r²SCAN+D3(BJ)-ATM run on As1 K3 O9 Ta2 (P-3m1) finished: V/N = 11.7 A^3/atom
PET-OMat-S+D3(BJ) (machine-learned potential) run on Hf1 N2 Zn1 (P3m1), at 10 GPa finished: V/N = 11.4 A^3/atom